Compound; Symmetry; Functional; Remark; Formation enthalpy [eV atom⁻¹]
RuLa5Se4; I4/m; LDA; doubtful: it includes the strain energy of another functional's geometry; -1.6
SnFeAgSe4; Imma; HSE06; -; -0.3